At the B3LYP-D4/C-PCM with no outer waters level, [Mn(SO4)(H2O)5] dissolved in water (octahedral, sextet, ligand bound by 1 sulfuryl O; ligand, in any protonation state: sulfate) shows a largest harmonic wavenumber of 3833 cm-1.

At the B3LYP-D4/C-PCM with no outer waters level, the aqueous species Fe(C2H2N3)(H2O)5⁺ (octahedral, quintet, ligand bound by 1 ring N; ligand, in any protonation state: 1,2,4-triazole) shows a largest harmonic wavenumber of 3833 cm-1.

According to B3LYP-D4/C-PCM with no outer waters, the aqueous species Al(C4H2O4)(H2O)4⁺ (octahedral, singlet, ligand bound by 2 carboxyl O; ligand, in any protonation state: maleate) has a largest harmonic wavenumber of 3812 cm-1.

At the B3LYP-D4/C-PCM with no outer waters level, aqueous-phase [HfF5(H2O)2]− (spin singlet, pentagonal-bipyramidal coordination) shows a largest harmonic wavenumber of 3843 cm-1.

At the B3LYP-D4/C-PCM with no outer waters level, the dication [Pt(C2H3N3)(H2O)3]²⁺ in water (square planar, singlet, ligand bound by 1 ring N, protonated at ring N; ligand, in any protonation state: 1,2,4-triazole) shows a largest harmonic wavenumber of 3764 cm-1.

At the B3LYP-D4/C-PCM with no outer waters level, the dication [Zr(C2O4)(H2O)6]²⁺ in water (dodecahedral, singlet, ligand bound by 2 carboxyl O; ligand, in any protonation state: oxalate) shows a largest harmonic wavenumber of 3816 cm-1.

At the B3LYP-D4/C-PCM with no outer waters level, the aqueous species Ru(CH2N5)(H2O)5⁺ (octahedral, singlet, ligand bound by 1 ring N; ligand, in any protonation state: 5-aminotetrazolate) shows a largest harmonic wavenumber of 3813 cm-1.

At the B3LYP-D4/C-PCM with no outer waters level, aqueous-phase [WO2(C2H4NO2)(OH)2]− (distorted octahedral, singlet, ligand bound by 1 amine N and 1 carboxyl O; ligand, in any protonation state: glycinate) shows a largest harmonic wavenumber of 3805 cm-1.

According to B3LYP-D4/C-PCM with no outer waters, the dication [SnCl2(H2O)4]²⁺ in water (octahedral structure, 2S + 1 = 1) has a largest harmonic wavenumber of 3743 cm-1.

According to B3LYP-D4/C-PCM with no outer waters, aqueous [Ga(C4H4O5)(H2O)3]⁺ (octahedral, singlet, ligand bound by 1 alcohol OH and 2 carboxyl O, protonated at coordinated alcohol O; ligand, in any protonation state: L-malate) has a largest harmonic wavenumber of 3788 cm-1.

According to B3LYP-D4/C-PCM with no outer waters, [ZnCl(OH)(H2O)2] dissolved in water (distorted tetrahedral, singlet) has a largest harmonic wavenumber of 3816 cm-1.

According to B3LYP-D4/C-PCM with no outer waters, [MoO2F(OH)(H2O)2] dissolved in water (singlet with a distorted octahedral ligand arrangement) has a largest harmonic wavenumber of 3826 cm-1.